Within MACE-MPA-0 (machine-learned potential), Zr2IrZn (P21/m) is found to have a ΔH_f of -0.61 eV/atom.
Mn4AuC2As (P-6m2) was studied in r2SCAN+rVV10, where its DOS within ~0.4 eV of E_F equals 0.417 states/eV per atom, its spin polarization P close to the Fermi level equals -15.50 % and its maximum local spin moment equals 2.711 μB.
Cu₃SbTe₄ (I4̄2m) was studied in GGA-PBEsol, where its DOS within ~0.2 eV of E_F equals 0.378 states/eV per atom, its arithmetic mean of the Voigt and Reuss shear moduli equals 18.50 GPa, its polycrystalline Young's modulus (Hill) equals 50.13 GPa, its elastic modulus C11 equals 75.21 GPa, its elastic modulus C12 equals 50.00 GPa and its elastic modulus C13 equals 48.72 GPa.
the Pd₅Ag (101) surface (P4/mmm) (slab thickness = 10.7 Å) was studied in EAM (force field), where its surface energy γ equals 1.62 J/m2.